Calculated properties

- OH-terminated α-cristobalite SiO2(101) with 4.9 single Si-OH groups per nm², band of the Hf-O stretch of O bonded to B and Hf (one mode per cell) at the reacting site after the step B-O-H* + HfCl4 → B-O-HfCl3* + HCl (earlier: BCl3 binds at O-H and loses Cl as HCl, then H2O replaces the grafted group's Cl with OH, releasing HCl (twice)), 1.6 nm² supercell: r²SCAN+rVV10 (remark: the product may have lower forms) average interatomic distance in the bonds that stretch 2.057 Å, interatomic force constant along the bond axis, from the Cartesian Hessian 10.6 eV/Å²
- bare Mo(110), band of the Si-H stretch of SiH bonded to four Mo (one mode per cell) at the reacting site after the step SiH2* → SiH* + H* (earlier: SiH4 dissociates at its bond to H, then the fragment gives H to the face), 1.1 nm² cell: r²SCAN+rVV10 (remark: the product may have lower forms) average interatomic distance in the bonds that stretch 1.492 Å, interatomic force constant along the bond axis, from the Cartesian Hessian 16.3 eV/Å²
- Ru(0001), with a quarter layer of O in hcp hollows (2×2), band of the antisymmetric C-H stretch of CH3 bonded to Si (6 modes per cell) at the reacting site after the step SiMe3(NMe2) → SiMe3* + NMe2*, 1.0 nm² cell: r²SCAN+rVV10 (remark: the product may have lower forms) average interatomic distance in the bonds that stretch 1.095 Å, interatomic force constant along the bond axis, from the Cartesian Hessian 29.9 eV/Å²
- Si(111), with one OH on each top Si atom, band of the O-H stretch of OH bonded to Si (5 modes per cell) at the reacting site before the step O-H* + SiMe3(NMe2) → O-SiMe3* + HNMe2, 1.2 nm² cell: r²SCAN+rVV10 (remark: an idealized termination) average interatomic distance in the bonds that stretch 0.964 Å, interatomic force constant along the bond axis, from the Cartesian Hessian 48.8 eV/Å²